Simulation summary

DFT-PBEsol predicts that a free-standing (110) slab, 0.69 nm thick, of Pt (Fm3̄m) (5 monolayers) (remark: not checked against measurements) has an energy ΔE above the bulk crystalline phase (T = 0 K) of 0.614 eV/atom and an excess energy normalized by the nominal surface area at 0 K of 2.27 J m⁻².